First-principles data

- Tl2TiCl6 in Fm-3m, No. 225, temperature: 600, doping: 21: a constant relaxation time in r2SCAN CRTA Seebeck coefficient α at an n-type doping level of 10²¹ cm⁻³ and 600 K -188 uV/K, Seebeck coefficient at 600 K and a hole concentration of 10²¹ cm⁻³ in the constant relaxation time approximation 175 uV/K
- ScOCl in Pmmn, temperature: 600, doping: 21: a constant relaxation time in r2SCAN with spin-orbit coupling CRTA Seebeck coefficient α at an n-type doping level of 10²¹ cm⁻³ and 600 K -183 uV/K, Seebeck coefficient at 600 K and a hole concentration of 10²¹ cm⁻³ in the constant relaxation time approximation 220 uV/K
- RbNbCl6 in F-43m, No. 216, temperature: 600, doping: 21: a constant relaxation time in r2SCAN with spin-orbit coupling CRTA Seebeck coefficient α at an n-type doping level of 10²¹ cm⁻³ and 600 K -191 uV/K, Seebeck coefficient at 600 K and a hole concentration of 10²¹ cm⁻³ in the constant relaxation time approximation 197 uV/K
- cesium hexabromoniobate(V) (CsNbBr6) in F-43m, No. 216, temperature: 600, doping: 21: a constant relaxation time in r2SCAN with spin-orbit coupling CRTA Seebeck coefficient α at an n-type doping level of 10²¹ cm⁻³ and 600 K -168 uV/K, Seebeck coefficient at 600 K and a hole concentration of 10²¹ cm⁻³ in the constant relaxation time approximation 164 uV/K
- RbCuH2 in C2/c, No. 15, temperature: 600, bands: hse06, doping: 21: Boltzmann transport at a constant relaxation time (r2SCAN's bands fitted to HSE06's, with spin-orbit coupling) CRTA Seebeck coefficient α at an n-type doping level of 10²¹ cm⁻³ and 600 K -41 uV/K, electron conductivity effective mass at n = 10²¹ cm⁻³ and 600 K 0.51 m₀, electron complexity factor at 600 K and n = 10²¹ cm⁻³ 1.6, doping-optimized n-type power factor at 600 K for a 10 fs scattering time 16.0 μW/(cm K²), n-type PF_max (best axis, 600 K, τ = 10 fs) 23.9 μW/(cm K²), thermoelectric power factor (PF) anisotropy ratio, best/worst axis, with electron doping optimized for the best axis (T = 600 K) 2.4
- Tl2PdCl6 in Fm-3m, No. 225, temperature: 600, doping: 21: a constant relaxation time in r2SCAN with spin-orbit coupling CRTA Seebeck coefficient α at an n-type doping level of 10²¹ cm⁻³ and 600 K -77 uV/K, Seebeck coefficient at 600 K and a hole concentration of 10²¹ cm⁻³ in the constant relaxation time approximation 237 uV/K